compound, space group, method, result
KYBeF6, P21/m, r²SCAN, B 48.6 GPa
Au₃LaSi, No. 107, r²SCAN, reflectance at 450 nm 45 %; reflectance at 550 nm 58 %; reflectance at 633 nm 65 %; reflectance at 650 nm 69 %
Ge₃V₁₂W, No. 47, r²SCAN, interband imaginary permittivity ε″ at 3 eV 20; interband imaginary permittivity ε″ at 5 eV 10
Mn3Ga2Al2, C2/m, r²SCAN, average Bader volume of Mn 14.1 Å^3; average Bader volume of Ga 16.2 Å^3; average Bader volume of Al 12.0 Å^3